First-principles data

## K$_{2}$HgGeSe$_{4}$ (I$\bar{4}$2m)
LDA results
electron effective mass: 0.44 m_e